formula, case, theory, remark, decadic logarithm of the gas permeability coefficient in mol·m⁻¹·s⁻¹·Pa⁻¹ for that cell at infinite dilution and 25 °C, decadic logarithm of the gas permeability coefficient in mol·m⁻¹·s⁻¹·Pa⁻¹ for that cell at infinite dilution and 200 °C, decadic logarithm of the gas permeability coefficient in mol·m⁻¹·s⁻¹·Pa⁻¹ for that cell at infinite dilution and 400 °C
GeSe₂ glass, "one Xe atom, in the limiting constriction of one cell, whose centre lies 2.17 Å from the nearest atom of the undistorted network, shortest contact 3.50 Å for Xe···Se", transition-state theory on r²SCAN+rVV10, "not checked against measurements; a learned potential made the glass; the top is approximate, as no saddle converged; uncertain by an order of magnitude or more; a real film may be far more permeable", -30.4, -24.4, -21.4